We ran optB88-vdW//rev-vdW-DF2 on SiFI₃* ⟶ SiI₃* + F* at the Si-terminated (011) facet of RhSi (MnP structure type, lattice constants b < a < c) (remark: the same calculation in rev-vdW-DF2 missed its lab check; the path may rise further; only an estimate, as no saddle converged; a reactant or product has no intact minimum; further bonds break past the saddle) and found that its activation barrier relative to the adsorbed reactant is 0.36 eV and its transition-state energy relative to the gas-phase reactant is -0.62 eV.
When the reaction CH3C(CH)OH* → CH3C(C)OH* + H* on Ru/Si-terminated CsCl-type RuSi(110) is calculated with harmonic transition-state theory on RPBE//rev-vdW-DF2, the log10 k<sub>f</sub>(200 °C) in s⁻¹ is 11.1, the log10 k<sub>f</sub>(300 °C) in s⁻¹ is 11.5, the log10 k<sub>f</sub>(400 °C) in s⁻¹ is 11.7 and the log10 of the reverse rate coefficient in s⁻¹ per surface site at 300 °C, for unit coverages of the reacting species is 9.2.
We ran transition-state theory on r²SCAN+rVV10 on one H2O molecule in amorphous silicon oxycarbide with 9% C and no H (modelled as Si42C10O64) (at one cell's bottleneck, in a ring of 7 Si, 2 C and 5 O atoms, centred 1.54 Å from the nearest atom of the undisturbed glass, closest contact H to O 1.69 Å) (remark: not checked against measurements; the glass is a bond-switching model; for the intact gas, which may also react with the glass; uncertain by an order of magnitude or more; a real film may be far more permeable) and found that its log10 of that cell's dilute-gas permeability in mol/(m s Pa) at 200 °C is -24.9, its log10 of that cell's dilute-gas permeability in mol/(m s Pa) at 400 °C is -22.2 and its log10 of that cell's dilute-gas permeability in mol/(m s Pa) at 900 °C is -19.4.
We ran r²SCAN+rVV10 on the removal of one surface atom as InCl3(g) on OH-terminated a-InGaZnO<sub>4</sub> (rearranged) after substitution of Cl for 6.9 OH per nm² (periodic surface cell, 1.16 nm² in area) (remark: not checked against measurements; a rebuilt layer, which a real surface needn't reach; an upper bound; one patch of a glass that a learned potential made) and found that its lowest removal energy found among the sites, with any ligands supplied by the surface is 3.88 eV.
When Tc at the Ga position in beta-Ga<sub>2</sub>O<sub>3</sub> (gallium site having 6 oxygen neighbours, mean distance 2.00 Å, excess of spin-up over spin-down worth 2 μB at charge +2 and 3 μB at charge +1) is calculated with r²SCAN (remark: from an extrapolated curve; such values missed their lab check), the energy released on relaxing charge state +2 from the equilibrium geometry of charge state +1 to its own is 0.74 eV and the Huang–Rhys factor for lattice relaxation after the charge-state change +1 → +2, evaluated in charge state +2 is 14.
We ran r²SCAN ΔSCF on r²SCAN+rVV10 geometries on a surface Si atom (bonded to 3 Co, and to N of the adsorbate; 0.2 Å above the adsorbate-free surface's top heavy atom) beside intact adsorbed NH on uncovered (111) face of CoSi<sub>2</sub> with a terminal silicon–cobalt–silicon trilayer (adsorption density 0.91 nm⁻²) (remark: its lab check passed, but had no case like this; a bond of the surface opens) and found that its Si 2p3/2 XPS peak position on a Fermi-referenced binding-energy scale calibrated with one measured line is 99.48 eV, its E<sub>B</sub>(Si 2p3/2) − E<sub>B</sub>(substrate Si 2p3/2) is 0.09 eV, its initial-state contribution to the substrate-referenced silicon 2p3/2 binding-energy shift is 0.29 eV and its final-state contribution to the Si 2p3/2 core-level shift relative to the substrate peak is -0.20 eV.
We ran r²SCAN on Ru on Ag's site in Ag (Fm-3m) (remark: it's magnetic in only some functionals) and found that its Ω<sub>rel</sub> (supercell size: 216 sites) is -2.6 Å³, its d<sub>min</sub>(defect–Ag) is 2.88 Å, its QTAIM charge of the Ru defect atom is 0.04 e and its local magnetic moment of the Ru defect atom, positive when parallel to the cell's total moment is 1.62 Bohr magnetons.
We ran r²SCAN on an O atom (bonded to 2 Ga and 1 Zn; 3.05 Å from the defect) at interstitial H (charge -1; as H on metal; nearest metals Zn at 1.7 Å, Zn at 1.7 Å, Ga at 2.8 Å, Ga at 3.0 Å and Ga at 3.4 Å) in a-In–Ga–Zn–O with cation ratio In:Ga:Zn = 1:3:2 (remark: not checked against measurements; a learned potential made the glass; usually not the lowest form at this charge; without the cell's charged background, about 0.2 eV higher per unit of positive charge; with the core hole its sign may differ) and found that its O 1s XPS binding energy shift (initial-state approximation) referenced to the mean of all O sites in the defect-free film is 0.19 eV and its O 1s binding energy shift in the initial-state approximation, relative to the same atom without the defect is 0.02 eV.
When MoO2Cl2 adsorbed on a full inhibitor layer of bis(dimethylamino)dimethylsilane (bound by SiMe2(NMe2)2 + H* → SiC4H12N* + C2H7N; 3.1 per nm²) on amorphous Ta<sub>2</sub>O<sub>5</sub> with 4.7 OH/nm² (surface cell area 1.27 nm², p = 10 Pa) is calculated with transition-state theory on rev-vdW-DF2//r²SCAN+rVV10 (remark: not checked against measurements; one patch of a glass that a learned potential made; the slab has a lower form; with estimated vibrations), the log10 of the equilibrium fractional coverage of the molecular (non-dissociated) precursor state at 400 °C, ignoring its reactions is -8.7.
When Ag/Cu(111) (single adatom) (before reaction with the surface) is calculated with RPBE (remark: the same calculation in r2SCAN+rVV10 missed its lab check), the energy gain on adsorption of an isolated atom, E(slab) + E(free atom) − E(adatom/slab) is 1.85 eV.
When AlCl3 adsorbed on TiN(111), with a full layer of O in the places of the next N, and H on one O in three (coverage 1.08 per nm², intact) is calculated with r²SCAN+rVV10 (remark: not checked against measurements; an idealized termination), the adsorption energy with respect to 1/2 Al<sub>2</sub>Cl<sub>6</sub>(g) is -1.82 eV.
We ran rev-vdW-DF2//r²SCAN+rVV10 on the reaction 2 P (top layer) → P2(g) + a dimer vacancy (desorption of a group V dimer) at the two atoms of one dimer (bare P and bare P) on clean P-terminated Si(001)-(2×1) (slab model with a 2.36 nm² lateral cell) (remark: not checked against measurements; for the first to leave a perfect terrace; no saddle was found) and found that its forward activation energy is 5.73 eV.
When one Ar atom in amorphous-phase SiO<sub>2</sub> (guest in the most stable position of one cell, its centre 3.12 Å from the nearest atom of the empty glass, nearest guest–host pair Ar–O at 3.15 Å) is calculated with r²SCAN on r²SCAN+rVV10 geometries (remark: not checked against measurements; a learned potential made the glass), the binding energy of the dissolved species in the host (free gas as zero, negative if bound) is -0.05 eV.
When the surface reaction SiH(CH<sub>3</sub>)<sub>2</sub>_ads → SiHCH<sub>3</sub>_ads + CH<sub>3</sub>_ads over Ru(0001) is calculated with optB88-vdW//rev-vdW-DF2 (remark: the same calculation in rev-vdW-DF2 missed its lab check), the activation barrier relative to the adsorbed reactant is 0.42 eV.
We ran HSE on a Zn atom (bonded to 3 O at 1.89 to 2.07 Å and 1 F at 2.09 Å; bonded to the added F; 1.8 Å into the amorphous InGaZnO4 from the interface) at an O vacancy with added F (charge +1; 2.3 Å into the amorphous InGaZnO4 from the interface) in a stack of all-amorphous Al<sub>2</sub>O<sub>3</sub>-on-InGaZnO<sub>4</sub> stack (remark: one small model of the interface) and found that its IAO partial charge on Zn in the ground state is 1.53 e.
When the reaction CF<sub>3</sub>CH<sub>2</sub>OH(g) + e⁻ → CF<sub>2</sub>CH<sub>2</sub>OH⁺(g) + F(g) + 2e⁻ (parent molecule: 2,2,2-trifluoroethanol) is calculated with CCSD(T)//ωB97X-D3(BJ), the thermochemical threshold at 0 K is 13.34 eV.
When an extra Co atom in porous organosilicate glass (SiCOH) with two methyl groups to three Si (q = -1, E<sub>F</sub> = E<sub>g</sub>/2 above the VBM, average of the lowest-energy sites of all cells) is calculated with r²SCAN+rVV10 on r²SCAN geometries (remark: not checked against measurements; the glass is a bond-switching model), the heat of solution relative to bulk Co is 5.29 eV and the incorporation energy relative to an isolated Co atom is 0.40 eV.
We ran r²SCAN+rVV10 on a 2-atom Co cluster on bare Si(100), with buckled dimers (p(2×2)) (lowest heaped or upright form) (remark: an atom lies within the surface) and found that its smallest Co-Co separation within the cluster is 2.72 Å, its d<sub>min</sub> to surface Si is 2.19 Å, its cluster net spin magnetic moment from Hirshfeld analysis is 3.3 Bohr magnetons and its cluster–substrate binding energy excluding the relaxation of the detached cluster (positive = bound) is 5.90 eV.
We ran ωB97M-V//ωB97X-D3(BJ) on the gas-phase formation of Zn(HCOO)(CH<sub>3</sub>) and CH<sub>4</sub> from Zn(CH<sub>3</sub>)<sub>2</sub> and HCOOH by protonolysis and found that its enthalpy change from reactants to products at 298 K is -121.3 kJ/mol, its ΔG<sub>rxn</sub> (100 °C, 1 bar) is -112.9 kJ/mol, its ΔG<sub>rxn</sub> (200 °C, 1 bar) is -110.3 kJ/mol, its ΔG<sub>rxn</sub> (300 °C, 1 bar) is -107.5 kJ/mol and its ΔG<sub>rxn</sub> (400 °C, 1 bar) is -104.6 kJ/mol.
We ran RPBE on r²SCAN+rVV10 geometries on single Mg atom on suspended single-layer 1T-TiS<sub>2</sub> with one V_S in the top face (remark: not checked against measurements; a trap on the path costs more to leave; assumes that the spin changes freely) and found that its permeation barrier through the sheet from the upper side, relative to the adsorption site where the atom lands is 1.49 eV and its through-sheet diffusion barrier from below, starting at the landing site is 2.07 eV.
We ran r²SCAN on the 50-degree asymmetric boundary where the (-3 0 1) face of one C11b MoSi<sub>2</sub> grain meets the (-5 -1 8) face of another and found that its radius of the largest empty sphere, measured to the nearest nucleus is 2.28 Å.
We ran DD-PBE0 on HSE06 geometries on a defect pair of C at the N position and a N-site vacancy in beta-Si<sub>3</sub>N<sub>4</sub> (P6<sub>3</sub>/m, no. 176) (charge +1, spin 1/2, on the N site with 3 Si at a mean 1.74 Å and the N site with 3 Si at a mean 1.74 Å, about C1 symmetry, nucleus: Si with 3 N at 1.73 to 1.75 Å and 1 C at 1.82 Å, 1.82 Å from the atom with the most spin) (remark: this charge is never the stable one) and found that its ∫(ρ↑ − ρ↓) dV over the atom's Voronoi cell is 0.017 electrons.
We ran r²SCAN+rVV10 on single In atom on suspended single-layer 1T-ZrS<sub>2</sub> with one V_S in the top face (remark: not checked against measurements; the saddle is unconfirmed) and found that its permeation barrier through the sheet from the upper side, relative to the adsorption site where the atom lands is 3.38 eV and its through-sheet diffusion barrier from below, starting at the landing site is 3.34 eV.
We ran DFT-LDA on Er-doped wurtzite AlN with Er on 16.7% of cation sites (single-domain, fully relaxed Al<sub>40</sub>Er<sub>8</sub>N<sub>48</sub> supercell, one special quasi-random structure) (remark: not checked against measurements) and found that its piezoelectric coefficient e<sub>33</sub> is 1.96 C m⁻², its piezoelectric coefficient e<sub>31</sub> is -0.77 C m⁻², its piezoelectric coefficient e<sub>15</sub> is -0.39 C m⁻² and its e<sub>31</sub>,f is -1.66 C m⁻².